Within DFT-PBEsol, cubic Cs2NaAlCl6 (No. 225) (-3% isotropic strain within the (001) plane) is found to have an electron band mass of 0.44 m_0. InZnVO$_{4}$ (P222$_{1}$, orthorhombic) was studied in PBE+U, where its ΔH$_{f}$ equals -2.12 eV/atom.